DFT results

| Compound | Symmetry | System | Functional | E_form [eV/atom] | lab value |
|---|---|---|---|---|---|
| Mg2BeSi3N6 | Cc, #9 | - | r2SCAN | -1.34 | - |
| AuInMoS4 | P2, #3 | - | r2SCAN+rVV10 | -0.66 | - |
| YZr2Te3 | Imm2, #44 | - | r2SCAN+rVV10 | -1.21 | - |
| Cr2SiO4 | P42/mcm | - | r2SCAN+U | -2.35 | - |
| Mg2ZrO3 | P-4m2, #115 | - | r2SCAN | -2.89 | - |
| CoPd9Tl2As2 | Cmm2, #35 | - | r2SCAN | -0.28 | - |
| Y2Zn2TaN5 | Cm | - | r2SCAN | -1.15 | - |
| Cu3ScO3 | P2 | - | r2SCAN | -1.58 | - |
| SrGa2TiO6 | R3m | no spin | r2SCAN | -2.72 | - |
| Zn3Sc2N4 | P3m1 | - | r2SCAN | -0.98 | - |
| BBi | P-1, #2 | - | r2SCAN+rVV10 | 0.12 | - |
| TiNb3VTe4 | Cm | - | r2SCAN | -0.53 | - |
| PrCd3O5 | P-6m2 | - | r2SCAN | -1.60 | - |
| U2TiC2 | Cmce, #64 | - | r2SCAN | -0.47 | - |
| V3BO | Cmcm | - | PBEsol | -1.17 | - |
| MgGeO3 | Cc, #9 | - | r2SCAN | -2.26 | MgGeO3 (phase not stated): formation enthalpy -1208.3 kJ/mol, or -2.5046 eV/atom (298 K) |
| GdTaB4 | P6/mmm, #191 | - | r2SCAN | -0.68 | - |
| Gd3TiO6 | I-4m2, #119 | - | r2SCAN+U | -3.51 | - |
| NbMoO2 | R-3m, #166 | - | r2SCAN | -1.84 | - |
| HfZrCo4Si2 | P4/mmm | - | r2SCAN | -0.56 | - |
| TaW2N5 | P21/c, #14 | - | r2SCAN | -0.71 | - |
| BiOF | I-4, #82 | - | r2SCAN | -1.85 | - |
| YNiCoO4 | Pnma, #62 | - | r2SCAN+U | -2.15 | - |
| SrCuMn2O5 | P21/m | - | r2SCAN+U | -2.02 | - |